Calculated properties

r2SCAN-D4/SMD//B3LYP-D4 predicts that the wet-etch step in which H3PO4 in water breaks the Sn-O bond of the SnO2 cluster model Sn(OH)3-OSn(OH)3 (microsolvated by 6 extra waters, 1 mol/L etchant, metal binds the entering ligand first) (remark: this method missed its lab check; includes the metal's uptake of water; the metal may hold too few waters; forms with a further bridge, which can be much lower, were left out) has a Gibbs free energy of the reactant complex relative to the separated reactants at 25 °C of -137.5 kJ/mol, a Gibbs free energy change at 25 °C from the separated reactants to transition state 1 (Sn-O bond-forming step) of -88.2 kJ/mol, a ΔG(INT) relative to isolated reactants (bond unbroken, new metal-bound group other than H₂O, T = 25 °C) of -141.3 kJ/mol, a Gibbs energy of the second transition state relative to the separated reactants, Sn–O forms and Sn–O breaks, 25 °C of -79.5 kJ/mol and a product-complex free energy at 25 °C, referenced to the free reactants of -122.6 kJ/mol.